Yb2Pt(BO3)2 (P-1) was studied in HSE06, where its sizes of the largest moments within atomic spheres (Yb) equals 0.98 μB. Li2TcF6 (P-31m) was studied in r2SCAN, where its net magnetic moment equals 0.00 μB/atom.